Simulation summary

r²SCAN predicts that NiPt4Fe5 (P4/mmm) (+1.5% uniaxial strain along [001]) has a magnetic moment per atom of 1.77 μB/atom.
r²SCAN predicts that Pt8Co3 (C2/m) (on the lattice of Co3Ni8) has a magnetic moment per atom of 0.63 μB/atom.
TASK predicts that Fe2MgBa3O9 (P-3m1) has a magnetic moment per atom of 0.00 μB/atom.
AM05 gives NiPtPdMn (Pmmm) a magnetic moment per atom of 1.14 μB/atom.
GGA-PBEsol gives Au8Fe2Nb (C2/m) a magnetic moment per atom of 0.55 μB/atom.
N12 predicts that FeMnGe2 (P4/mmm) has a magnetic moment per atom of 0.14 μB/atom.
WC gives FeMnCsCl6 (P-31m) a magnetic moment per atom of 1.01 μB/atom.
GGA-PBEsol gives NiCoFe14 (I4/mmm) (+1% biaxial strain in the (001) plane) a magnetic moment per atom of 2.24 μB/atom.
GGA-PBEsol gives NpBr4 (I41/amd) (+2.25% biaxial strain in the (100) plane) a magnetic moment per atom of 0.60 μB/atom.
GGA-PBEsol gives Pt3Co3ReMn2V3 (P-1) (+0.75% biaxial strain in the (100) plane) (remark: doubtful) a magnetic moment per atom of 0.28 μB/atom.
SCAN predicts that GaRuMn2 (P4/mmm) has a magnetic moment per atom of 0.00 μB/atom. When GaRuMn2 (C1b, F-43m) is measured, the saturation moment per atom is 0.1 μB (cubic film).
r²SCAN predicts that Ni2SiO4 (Fd-3m) (at 10 GPa) has a magnetic moment per atom of 0.57 μB/atom.
r²SCAN gives MoV2SrO8 (C2/m) (-2.25% biaxial strain in the (010) plane) a magnetic moment per atom of 0.17 μB/atom.
DD-RSH-CAM gives MnSrTeO6 (P312) a magnetic moment per atom of 0.33 μB/atom.
LDA gives C4H16Cl4FeN2 (P21/c) (at 1 GPa) a magnetic moment per atom of 0.15 μB/atom.
GGA-PBEsol gives NiPdCo4 (Amm2) a magnetic moment per atom of 1.27 μB/atom.
PBEsol+SOC predicts that MnAl3 (P42/mnm) (+1.6% biaxial strain in the (001) plane) has a magnetic moment per atom of 0.25 μB/atom.
HSE gives GaAlNp (P6/mmm) (P6/mmm order with 20% unlike pairs) a magnetic moment per atom of 1.38 μB/atom.
TM predicts that Cd2ZnTi (P4/mmm) (on the lattice of TiZnIn2) has a magnetic moment per atom of 0.01 μB/atom.
r²SCAN gives PbMn3 (P4mm) a magnetic moment per atom of 0.00 μB/atom.
r²SCAN gives IrPtCo6Si4 (Pm) (-1% biaxial strain in the (001) plane) a magnetic moment per atom of 0.38 μB/atom.
GGA-PBEsol gives InCoFeHf (F-43m) (on the lattice of TiFeCoIn) a magnetic moment per atom of 0.00 μB/atom.
r²SCAN+SOC predicts that CrTl (Fd-3m) has a magnetic moment per atom of 0.00 μB/atom.
TASK gives NiTi (P31m) a magnetic moment per atom of 0.17 μB/atom.